Q: What does optB88-vdW//rev-vdW-DF2 give for the dissociation of adsorbed Mo(NH2)Br3 into adsorbed Mo(NH2)Br2 and Br on Mo/N-terminated β-Mo2N(001) (remark: this method puts whole depositions too far uphill)?
A: The reaction energy (each species adsorbed separately) is -0.01 eV.

Task: estimate the HSE06-D3(BJ)//r2SCAN+rVV10 with a ωB97M-V cluster correction result for the etch step (*O)3SiF + HF(g) + H2O(g) → (*O)2SiF2 + *OH + H2O(g) (HF breaking the Si-O back bond, with H2O as the proton's relay) on amorphous SiO2 with 1.4 free OH per nm² (at the Si that starts bonded to F at 1.58, O at 1.62, O at 1.64 and O at 1.66 Å, whose 1.66 Å bond breaks, 1.45 nm² cell) (remark: not checked against measurements; one patch of a glass that a learned potential made; one site of one small amorphous model; other bonds change too; the surface is metastable, as it has a lower form).
Answer: reaction energy (from the separated reactants to the separated products) -1.89 eV and desorption energy of the gaseous product 0.47 eV